First-principles data

With at 1550 nm, r2SCAN carried to HSE06's gap by Miller's rule, we obtain for the thallium aluminum telluride TlAlTe2 in I-42d (wavelength: 1550) a largest phase-matched effective d at 1550 nm of 23.49 pm/V, a phase-matched d²/n³ at 1550 nm of 23.399 pm²/V², a powder's d at 1550 nm of 23.09 pm/V and a d for like polarisations at 1550 nm in the best direction of 31.55 pm/V. With at 1550 nm, r2SCAN carried to HSE06's gap by Miller's rule, we obtain for the zinc gold bromide ZnAu2Br4 in Ima2 (wavelength: 1550) a largest phase-matched effective d at 1550 nm of 1.49 pm/V, a phase-matched d²/n³ at 1550 nm of 0.30 pm²/V², a powder's d at 1550 nm of 2.08 pm/V and a largest d for like polarisations at 1550 nm of 3.05 pm/V.